First-principles data

When CH₃CH₂O adsorbed on a (0001) ruthenium surface already carrying 1.9 ethylcyclopentadienyl ligands per square nanometer (1.59 nm² surface supercell) is calculated with rev-vdW-DF2, the net Bader charge on the adsorbate is -0.53 e, the work function change on adsorption is -0.22 eV and the highest harmonic wavenumber of the adsorbate is 2999 cm-1.